Computed values

r2SCAN+U run on KCuMg3V3O12 (space group C2/c) finished: V/N = 12.2 Å³ per atom
DFT-r2SCAN run on LuFeB4 (121) (space group Pbam) finished: surface energy γ = 2.64 J/m²
r2SCAN+rVV10 run on Nd2Zr3O8Br2 (space group Pbcn) (remark: 4f moments left out) finished: magnetization M = 0.00 μB per atom
DFT-r2SCAN run on Ba3Y2O6 (100) (space group I4/mmm) finished: surface energy γ = 0.76 J/m²
DFT-HSE06 run on Ba3SiS5 (space group Pnma) finished: theoretical electronic band gap = 3.82 eV
DFT-r2SCAN run on Sc3CoP2 (space group Pnma) finished: density = 4.23 g/cm³, E_hull (compound itself excluded from the hull) = 0 meV atom⁻¹, cohesive energy Ec = 5.16 eV/atom, D(EF) = 0.39 per eV per atom
DFT-HSE06 run on Hf15SiO32 (space group P1) finished: theoretical electronic band gap = 5.83 eV
DFT-r2SCAN run on Pd20Au3Ge6 (space group Fm-3m) finished: theoretical electronic band gap = 0.00 eV